NiAs-type aluminum phosphide in No. 194, calculated at 300 K | DFT (r2SCAN) | frequency below which heat is carried (50%): 145 cm-1 | frequency below which heat is carried (90%): 279 cm-1